Computed values

PBE+D3(BJ) gives Na3Li3CdBr8 in C2/m (remark: doubtful: it includes the strain energy of another functional's geometry) a formation enthalpy of -1.61 eV/atom.
PW91 predicts that HfZrSi2 in Pmc21 (remark: doubtful: it includes the strain energy of another functional's geometry) has a formation enthalpy of -0.86 eV/atom.
DFT-PBEsol gives NaLiCO3 in C2/m a formation enthalpy of -1.77 eV/atom.
DFT (LDA) predicts that Ga2Al3As4Sb in R3m (remark: doubtful: it includes the strain energy of another functional's geometry) has a formation enthalpy of -0.29 eV/atom.
PET-OMat-S (machine-learned potential) gives Ti4CdAlC2 in P-6m2 a formation enthalpy of -0.66 eV/atom.
DFT-PBE predicts that Ga2AsP in Cm (remark: doubtful: it includes the strain energy of another functional's geometry) has a formation enthalpy of -0.38 eV/atom.
PET-OMAD-S (machine-learned potential) gives Ga3AlAs2N2 in Pm a formation enthalpy of -0.38 eV/atom.
PET-MAD-S 1.6 (machine-learned potential) predicts that YScInN3 in I4mm has a formation enthalpy of -1.35 eV/atom.
DFT (LDA) gives Ti3Sn in Pm-3m (remark: doubtful: it includes the strain energy of another functional's geometry) a formation enthalpy of -0.30 eV/atom.
DFT-PBEsol gives Al4BSbAs4 in Imm2 a formation enthalpy of -0.22 eV/atom.
MACE-MPA-0 (machine-learned potential) gives Pb10ZnCdTe12 in C2/m a formation enthalpy of -0.38 eV/atom.
DFT-r2SCAN predicts that HfNbSe4 in P2/m (remark: doubtful: it includes the strain energy of another functional's geometry) has a formation enthalpy of -1.18 eV/atom.
DFT-r2SCAN predicts that NbVB4 in Immm (remark: doubtful: it includes the strain energy of another functional's geometry) has a formation enthalpy of -0.73 eV/atom.
DFT-PBEsol predicts that HfWO5 in Pmc2_1 has a formation enthalpy of -2.66 eV/atom.
PBE+rVV10L gives AsP in C2 (remark: doubtful: it includes the strain energy of another functional's geometry) a formation enthalpy of 0.05 eV/atom.
DFT-PBEsol predicts that NbW2V3C3 in R3 has a formation enthalpy of -0.42 eV/atom.
DFT-PBE predicts that TaNO in C2/m (remark: doubtful: it includes the strain energy of another functional's geometry) has a formation enthalpy of -1.87 eV/atom.
DFT-PBEsol gives InGaSb2 in Cm (remark: doubtful: it includes the strain energy of another functional's geometry) a formation enthalpy of -0.10 eV/atom.
DFT (LDA) predicts that Al7AsSb6 in R3m has a formation enthalpy of -0.22 eV/atom.
SCAN predicts that MgGeN2 in P3m1 (remark: doubtful: it includes the strain energy of another functional's geometry) has a formation enthalpy of -0.54 eV/atom.
DFT-r2SCAN predicts that CdZn3S2Se2 in Cmm2 (remark: doubtful: it includes the strain energy of another functional's geometry) has a formation enthalpy of -0.87 eV/atom.
PET-OMat-S+D3(BJ) (machine-learned potential) predicts that SrAlInS4 in Ama2 has a formation enthalpy of -1.37 eV/atom.
PET-OMat-S (machine-learned potential) gives TiNbFe4 in P63mc a formation enthalpy of -0.22 eV/atom.
SevenNet-0+D3(BJ) (machine-learned potential) gives BiSbTe3 in R-3m a formation enthalpy of -0.20 eV/atom.
PET-MAD-S 1.6 (machine-learned potential) gives δ-WC a formation enthalpy of -0.22 eV/atom. In the lab, it shows a formation enthalpy of -9.67 kcal/mol (α, 298.15 K).
r²SCAN+SOC gives WC-type NbN (remark: doubtful: it includes the strain energy of another functional's geometry) a formation enthalpy of -1.33 eV/atom. Experiment gives NbN (phase not stated) a formation enthalpy of -59 kcal/mol (298 K).
DFT-r2SCAN gives Hf2TiC3 in P-3m1 a formation enthalpy of -1.10 eV/atom.
DFT (LDA) predicts that calcite CaCO3 in R-3c has a formation enthalpy of -2.59 eV/atom. In the lab, it shows a formation enthalpy of -1206.9 kJ/mol (calcite).
optB86b-vdW gives GeSiN2O in Cc a formation enthalpy of -1.17 eV/atom.
PBE+D3(BJ) predicts that WTe2 in Pmn2_1 has a formation enthalpy of -0.09 eV/atom. Measurements on it find a formation enthalpy of -38 kJ/mol (single crystal, 298.15 K, fluorine combustion calorimetry).
vdW-DF gives TaV2MoO6 in R3 (remark: doubtful: it includes the strain energy of another functional's geometry) a formation enthalpy of -2.32 eV/atom.
PET-OMat-S (machine-learned potential) gives a two-dimensional (2D) nanosheet of AlGa2Se2S a formation enthalpy of -0.66 eV/atom.